First-principles data

Q: What does DFT (r2SCAN) give for GaAl4As4Sb in Imm2?
A: The average volume per atom is 24.1 Å³/atom.

Q: What does DFT (r2SCAN) give for ZrPd2Au in I4/mmm (at 20 GPa)?
A: The average volume per atom is 15.3 Å³/atom.

Q: What does OFR2 give for SrMg2N2 in P-3m1 (+0.75% uniaxial strain along [1-100])?
A: The average volume per atom is 14.3 Å³/atom.

Q: What does DFT (r2SCAN) give for monoclinic KNaN₂Cl in C2/m?
A: The average volume per atom is 20.0 Å³/atom.

Task: estimate the DFT (LDA) result for monoclinic Cd₃In₃Bi₃SeS₂ in Cm.
Answer: average volume per atom 30.9 Å³/atom

Task: estimate the DFT (LDA) result for Y2Sc2CSb2 in I4/mmm.
Answer: average volume per atom 21.2 Å³/atom

Task: estimate the hybrid DFT (HSE06) result for tetragonal Sc₂TiSiC in P4/mmm.
Answer: average volume per atom 15.9 Å³/atom

Task: estimate the DFT-PBEsol result for monoclinic K₂TlGaSe₆ in Cm.
Answer: average volume per atom 28.0 Å³/atom